First-principles data

| compound | space group | system | method | remark | result |
|---|---|---|---|---|---|
| ZrSiGe2 | Pmm2 | - | r²SCAN | - | crystal density 4.264 g/cm3; average nearest-neighbor distance 2.504 Å; unit cell dimension a 4.135 Å; lattice parameter b 4.197 Å; c 11.87 Å; avg. NN distance at the Zr site (4 neighbors) 2.655 Å |
| C8H24In2N2 | P2_1/c | - | DD-RSH-CAM | - | computed electronic band gap 7.62 eV |
| InB3N2P2 | Pmm2 | (010) biaxial strain, ε = -3% | r2SCAN+rVV10 | - | unit cell dimension a 2.972 Å; lattice parameter b 6.716 Å; c 5.343 Å; crystal density 3.693 g/cm3; average nearest-neighbor distance 1.667 Å; shortest bond length from N to its first coordination sphere 1.380 Å |
| PbZrO3 | Amm2 | - | GW (G0W0@HSE06) | - | computed electronic band gap 4.02 eV |
| MnCrIr2 | P2/m | - | r²SCAN | - | average DOS within approximately ±0.2 eV of the Fermi level 0.760 states/eV per atom |
| Hf3ZrIn2C2 | P-3m1 | P-3m1 order with 17% unlike pairs | PET-OMat-S (machine-learned potential) | - | vt (polycrystal) 2.813 km s⁻¹; Debye temperature ΘD from the average sound velocity 354.2 K |
| Sr2RuAlO6 | Fm-3m | (001) biaxial strain, ε = +2% | DFT-LDA | not the ground state | net spin moment 0.16 Bohr magnetons per atom |
| PbAl2ZrO6 | Amm2 | - | r²SCAN | - | hole conductivity effective mass (directional harmonic mean) 1.275 m_0; 50th-percentile optical transition energy 8.040 eV |